First-principles data

| crystal | space group | functional | formation energy [eV per atom] |
|---|---|---|---|
| L21 NbRu<sub>2</sub>Al | - | PBEsol | -0.6 |
| HfTiC | R3m, rhombohedral | r2SCAN | -0.8 |
| Ca<sub>2</sub>ZnAs<sub>2</sub> | I4/mmm, tetragonal | r2SCAN | -1.0 |
| TiNiGe half-Heusler | - | r2SCAN | -0.8 |